[r²SCAN] W9TlAs2 in P4/mmm: formation energy = 0.04 eV per atom
[HSE06] ordered ZnSe0.5S0.5 in #115: formation energy = -0.91 eV per atom
[r²SCAN] Ta2W17Ir in #129: formation energy = -0.06 eV per atom
[r2SCAN+rVV10] PbZn4SnO4 in #1: formation energy = -1.22 eV per atom
[HSE06] Li10BaLa4Al4SiO20 in #8: formation energy = -2.82 eV per atom
[r²SCAN] MgCdBe2S4 in Pc: formation energy = -1.19 eV per atom
[r²SCAN] PdHfTi2S6 in #148: formation energy = -1.43 eV per atom
[r²SCAN] Ba2Sc8Ir5Cu3 in #129: formation energy = -0.72 eV per atom
[r²SCAN] LaHoSiO4Te in #57: formation energy = -3.21 eV per atom
[PBEsol] CsBa16O16 in #65: formation energy = -2.45 eV per atom
[r²SCAN] Pt2Nb14N13 in #156: formation energy = -1.18 eV per atom
[r²SCAN] Zr8V7Ge8 in #115: formation energy = -0.68 eV per atom
[r²SCAN] OsIr2 in #71: formation energy = 0.00 eV per atom
[r2SCAN+rVV10] CoGaAl2 in #136: formation energy = -0.30 eV per atom
[r2SCAN+U] Y7Cu16TiO32 in #1: formation energy = -1.90 eV per atom
[r²SCAN] Cs5Ir14O28 in P-6: formation energy = -0.92 eV per atom